DFT results

DFT-LDA run on Mo (space group P63/mmc) finished: density of states within about 0.2 eV of the Fermi energy = 1.281 states/eV per atom, average Fermi velocity = 5.189 10⁵ m/s
TPSS run on RuIrNi2Al4 intermetallic (space group #25), under biaxial strain of +2.25% in the (001) plane, other dimensions fixed finished: density of states within about 0.2 eV of the Fermi energy = 0.447 states/eV per atom
AM05 run on AgPd5AlGa intermetallic (space group #107) finished: density of states within about 0.2 eV of the Fermi energy = 0.374 states/eV per atom
r²SCAN run on ZrIr2Au intermetallic (space group #123), +2% strain along the [001] axis, no transverse cell relaxation finished: density of states within about 0.2 eV of the Fermi energy = 0.775 states/eV per atom, average Fermi velocity = 3.288 10⁵ m/s, uniaxial stress (tension positive) = 6.838 GPa